Computed values

Q: What does Boltzmann equation in r2SCAN, with Se's mass set to 32.1 give for La4O4S2Se in Amm2 (temperature: 300, mass of: Se, mass: 32.1)?
A: The off-diagonal share of the phonon thermal conductivity at 300 K from r2SCAN Boltzmann transport with one atomic species assigned a different mass is 3.02 %, the r2SCAN BTE 4ph share of heat-carrying phonon scattering at T = 300 K with mass substitution on one element is 4.3 %, the phonon MFP at 50% κ_L accumulation at 300 K from the r2SCAN BTE with the atomic mass of one element modified is 51.0 nm, the κ_ph,a (300 K, r2SCAN BTE, modified mass for one atomic species) is 6.92 W m-1 K-1, the b-axis lattice thermal conductivity at 300 K (BTE, r2SCAN) with the atomic mass of one element changed is 8.57 W m-1 K-1 and the κ_L along c at 300 K (r2SCAN BTE, mass of one atomic species changed) is 4.21 W m-1 K-1.

Task: estimate the r²SCAN result for Ge7Os3 in Im-3m.
Answer: plasma frequency anisotropy ω_p,mid/ω_p,max along the principal axes 1, fraction of incident solar radiation absorbed by a flat surface 50 %, visible light transmittance of a film 200 nm thick 0.00 %, plasmonic quality factor −ε_1/ε_2 at 555 nm 0.00, reflectivity R(λ = 555 nm) 35 % and reflectivity difference ΔR between polarisations at λ = 555 nm 0 points

Task: estimate the r²SCAN result for Gd7Pt2Te2 in Imm2 (remark: the magnetic order is undecided).
Answer: total magnetic moment per atom 0.00 μB per atom

Task: estimate the r2SCAN+rVV10 result for BiInTe in Pbam.
Answer: shear elastic modulus 12 GPa and elastic modulus 30 GPa

Q: What does r2SCAN+rVV10 give for RbSbS3 in P21?
A: The theoretical E_g is 1.92 eV.

Task: estimate the r²SCAN result for GePdSc2 in Fm-3m.
Answer: total magnetic moment per atom 0.00 μB per atom

Q: What does Boltzmann equation in r2SCAN, with Al's mass set to 69.7 give for Al2GeMgN4 in I-42m (temperature: 300, mass of: Al, mass: 69.7)?
A: The orientation-averaged phonon thermal conductivity at 300 K from the Boltzmann transport equation using r²SCAN and a modified mass for one element is 100.51 W m-1 K-1, the maximum directional κ_L at 300 K from the r2SCAN phonon Boltzmann transport equation with one element's mass modified is 100.71 W m-1 K-1, the smallest principal component of the lattice thermal conductivity tensor at 300 K from the Boltzmann transport equation with r²SCAN and a modified mass for one element is 100.11 W m-1 K-1, the ratio of κ_ph along the most conductive direction to that along the least conductive at 300 K with one element assigned a different mass (Boltzmann transport, r²SCAN meta-GGA) is 1.01, the isotopically pure average lattice thermal conductivity at 300 K (r2SCAN, BTE, one element's mass changed) is 106.84 W m-1 K-1 and the mean phonon Γ/ω at 300 K (r2SCAN BTE, atomic mass of one species altered) is 0.34 %.

Q: What does r2SCAN+rVV10 give for the (0001) I3La4Te2 surface in P-3m1?
A: The surface formation energy is 0.11 J m-2.

Task: estimate the r²SCAN result for the (0 1 1) CoFeHo surface in Imma.
Answer: workfunction 2.83 eV

Task: estimate the r²SCAN result for NaAsTeO6 in P-31c.
Answer: cell volume per atom 12.4 A^3/atom

Q: What does r2SCAN+rVV10 give for S6Si2Sn in C2/c?
A: The shear elastic modulus is 19 GPa and the elastic modulus is 47 GPa.

Q: What does r2SCAN+DMFT at 600 K with a fixed double counting, paramagnetic, with an assumed rate for phonons give for MnTa in Pm-3m (remark: with mostly assumed scattering)?
A: The paramagnetic-state electrical resistivity at 600 K from dynamical mean-field theory is 32 μΩ-cm and the thermopower S (DMFT, PM phase, 600 K) is 0.0 uV/K.